First-principles data

strontium gold zinc silicide (Sr2Au4ZnSi3) (C222, orthorhombic) by DFT-r2SCAN => unit cell dimension a 6.243 angstrom, unit-cell edge length b 6.265 angstrom, c 10.28 angstrom
intermetallic Ca2LaIn9 (P4/mmm, tetragonal) by DFT-r2SCAN => unit cell dimension a 4.720 angstrom, c 14.06 angstrom
ScTaFe4 (F-43m), Nb substituting for Ta, 1 in 4 by DFT-r2SCAN => unit cell dimension a 6.945 angstrom, average of the 16 shortest interatomic distances from the doping site 2.918 angstrom, atomic volume change ΔΩ/Ω_0 0.204 %
calcium palladium antimonide (Ca2Pd3Sb) (P6_3/mmc, hexagonal) by DFT-r2SCAN => unit cell dimension a 5.640 angstrom, c 8.748 angstrom
KHO (P21/c), Na substituting for K, 1 in 24 by DFT-HSE06 (remark: doubtful: the cells may differ in a second way, such as a distortion that only some of them made, so their differences needn't come from the stated change) => unit cell dimension a 5.726 angstrom, c 7.901 angstrom, atomic volume change ΔΩ/Ω_0 -1.262 %
intermetallic Rh3CoAl4 (P4/mmm, tetragonal) by DFT-r2SCAN => unit cell dimension a 2.954 angstrom, c 11.71 angstrom
intermetallic InBi (P4/nmm, tetragonal), Re at the In position (Re(In)), 1 in 16 by DFT-PBEsol => unit cell dimension a 4.806 angstrom, c 5.093 angstrom, average of the 12 shortest interatomic distances from the doping site 3.366 angstrom, atomic volume change ΔΩ/Ω_0 0.696 %
potassium sodium indium bromide (K2NaInBr4) (P2/m, monoclinic) by DFT-HSE06 => unit cell dimension a 7.955 angstrom, unit-cell edge length b 4.615 angstrom, c 8.063 angstrom
intermetallic Ag6InSn (P-6m2, hexagonal) by DFT-r2SCAN => unit cell dimension a 5.988 angstrom, c 4.791 angstrom
In5Ga2P5As2 (Cm), Hg substituting for In (site 1 of 5), 1 in 15 by DFT-r2SCAN => unit cell dimension a 7.132 angstrom, unit-cell edge length b 4.120 angstrom, c 23.81 angstrom, average of the 4 shortest interatomic distances from the doping site 2.552 angstrom, atomic volume change ΔΩ/Ω_0 -0.166 %
rhombohedral BaTiO3, Si at the Ti position (Si(Ti)), 11.1% Si by DFT-HSE06 => unit cell dimension a 5.711 angstrom, c 7.021 angstrom, average of the 6 shortest interatomic distances from the doping site 2.034 angstrom, atomic volume change ΔΩ/Ω_0 1.519 %
HfSSe (C2/c, monoclinic) by HSE06+D3 => unit cell dimension a 12.43 angstrom, unit-cell edge length b 7.348 angstrom, c 6.367 angstrom, theoretical density 6.613 g/cm3, average nearest-neighbor distance 2.570 angstrom, β angle of the conventional unit cell 90.48 °